Calculated properties

At the HSE06 (partly with r2SCAN force constants) + T-matrix and Boltzmann transport level, Cl at the C position in 4H-SiC (4H, hexagonal C lattice site, neutral charge state, 1 unpaired e⁻, 1e20 cm⁻³, at 300 K, single-mode relaxation-time approximation) (remark: the same calculation in r2SCAN missed its lab check; leaves out scattering by the defect's spin or reorientation; from a small supercell, whose images affect the defect strongly) shows a phonon frequency (below which 50% of the heat is carried) of 2.7 THz and a phonon mean free path (below which 50% of the heat is carried) of 1800 nm.